Computed values

Within r2SCAN+rVV10, with HSE06's ε∞, VW2Se2S2 (P-1) is found to have a highest zone-centre phonon wavenumber with the longitudinal-optical (LO) correction of 347 cm^-1 and a maximum principal refractive index n_max of 4.17.
Within an optimally tuned hybrid with spin-orbit coupling, GeO2 (Pbca) is found to have a calculated energy gap of 5.02 eV. Experimentally, GeO2 (rutile, P42/mnm) has a band gap of 4.68 eV.
LaBi2 intermetallic (Pnnm) was studied in isotropic Eliashberg theory in r2SCAN, where its superconducting critical temperature Tc (isotropic Migdal–Eliashberg, r2SCAN) equals 0.4 K.
A (001)-oriented surface of calcium yttrium hafnium nitride CaYHf2N4 (Imma) was studied in r2SCAN, where its surface energy σ equals 1.27 J/m2.
Within PBE0, the tin oxide SnO2 (Pnma) (no spin) is found to have an enthalpy of formation of -1.61 eV atom⁻¹. Experiment gives SnO2 (tetragonal, P42/mnm) a formation enthalpy of -580.7 kJ/mol (298 K).
Within HSE06, CaV2O6 (I4/mmm) is found to have a calculated smallest direct gap of 2.96 eV, a density ρ of 3.12 g/cm3 and a formation energy ΔEcp relative to the most competing phases of 151 meV/atom.
A (113)-oriented surface of ScCoGa2Al11 intermetallic (P4mm) (no spin) was studied in PBEsol, where its surface energy σ equals 1.24 J/m2.
Within r2SCAN+rVV10, Zn3In (Cmcm) is found to have an enthalpy of formation of 0.07 eV atom⁻¹.
V2Be3Si (R-3m) was studied in r2SCAN, where its ρ(300 K) for 8 nm × 8 nm wire from r2SCAN equals 63.4 uOhm cm.
Within r2SCAN, GePO3N (P1) is found to have a modulus of elasticity in shear of 33 GPa and an elastic modulus (E) of 77 GPa.
Within HSE06, Zn2TeS (Cm) is found to have a calculated energy gap of 2.11 eV. Experimentally, ZnS0.5Te0.5 (alloy) has a band gap of 2.36 eV.
the scandium rhodium oxide Sc3RhO6 (R-3) (temperature: 300) was studied in Boltzmann equation in r2SCAN, where its r2SCAN direction-averaged lattice thermal conductivity κL at 300 K equals 16.3 W/mK, its lowest principal lattice thermal conductivity at 300 K from the phonon Boltzmann equation with r2SCAN force constants equals 15.63 W/mK, its lattice thermal conductivity anisotropy ratio κ_max/κ_min at 300 K (BTE, r2SCAN) equals 1.07, its mean relative phonon linewidth at 300 K (BTE, r2SCAN) equals 0.99 % and its coherence fraction κC/(κP + κC) at 300 K from r2SCAN BTE calculations equals 3.52 %.
Within r2SCAN, BAsO3 (Pna21) is found to have a static dielectric constant ε0 of 4.4.
Within r2SCAN, for the best-conducting or the mean polarisation, CaY3CO3 (Pm-3m) is found to have a lowest plasmon energy ħω_p (highest-conductivity or averaged polarization) of 1.61 eV.
Within r2SCANh, the gold gallium sulfide AuGaS2 (Fdd2) is found to have a calculated energy gap of 2.59 eV.
SbAs (P63mc) was studied in HSE06, where its enthalpy of formation equals 0.03 eV atom⁻¹.
Within r2SCAN, CaPd2As2 (I4/mmm) is found to have an atomic volume of 18.9 Å^3/atom.
Pd2HfS6 (P-3m1) was studied in r2SCAN+rVV10, where its modulus of elasticity in shear equals 28 GPa and its elastic modulus (E) equals 70 GPa.
the hafnium vanadium nitride HfVN3 (P63/mmc) was studied in r2SCAN, where its atomic volume equals 11.2 Å^3/atom.
TaAu2 intermetallic (P6/mmm) was studied in r2SCAN+rVV10, where its net spin moment equals 0.00 μ_B/atom.
Within ensemble Monte Carlo (on r2SCAN's valleys corrected by HSE06), GeSiS4 (I-4) (bands: hse06, direction: fastest, kelvin: 300, field: 20, length: 50) is found to have a maximum electron drift velocity of 0.87 10⁷ cm/s, a field E at which electron vd reaches 90% of v_max of 240 kV/cm, a percentage fall in electron velocity from its maximum on doubling the field of 13 %, a v_drift (electrons, F = 20 kV/cm) of 0.13 10⁷ cm/s, an average electron energy at 20 kV/cm of 0.043 eV and a mean electron velocity over the first 50 nm of travel (E = 20 kV/cm) of 0.13 10⁷ cm/s.
Within r2SCAN, Li4YMg12Al12 intermetallic (I-43m) is found to have a ratio of the second-largest to the largest principal plasma energy of 1, a flat-surface solar absorptance of 28 %, a daylight transmittance at a film thickness of 10 nm of 12 %, a plasmonic quality factor −ε1/ε2 at 250 nm of 2.99, a reflectance at 250 nm of 80 % and a reflectance contrast between polarisations at 250 nm of 0 points.
ScRh(BO3)2 (R-3) (temperature: 300, grain: 1000) was studied in r2SCAN, where its c-axis κ_lat at 300 K from first-principles Boltzmann transport (r²SCAN) equals 20.03 W/mK.
Within r2SCAN+U, Li2HfMoO6 (R3) is found to have a density ρ of 6.02 g/cm3 and a formation energy ΔEcp relative to the most competing phases of 89 meV/atom.